PBEsol ΔSCF on r2SCAN+rVV10 geometries predicts that a Mo atom (in Cl3MoO; bonded to O and 3 Cl, and to 2 Ru of the surface) of reacted MoOCl4 (split into Cl3MoO (on Al and Ru) and Cl (on Al and Ru)) on bare RuAl(110) (coverage 1.00 per nm²) (remark: not checked against measurements; other products may be lower; less sure for a transition metal in a compound) has a ΔEB(Mo 3d5/2) with Φ of the adsorbate-free surface added, referenced to the Mo site bonded to O and 4 Cl in gaseous MoOCl4 of -5.63 eV.
DFT (PBEsol) gives the band of the scissor of PH2 bonded to Ge (one mode per cell) at the reacting site after the step PH3(g) → PH2* + H* (at two bonded surface atoms (bare Ge and bare Ge)) on otherwise hydrogen-terminated Ge(110) surface (1.4 nm² cell) (remark: the product may have lower forms) a harmonic wavenumber of 1022 cm^-1.